Computed values

GGA-PBE gives CsCl-type LiAg in Pm-3m (remark: doubtful: the cell and its end members may not have kept one structure) an energy of mixing from Li and Ag in the Im-3m structure of -237.4 meV/atom.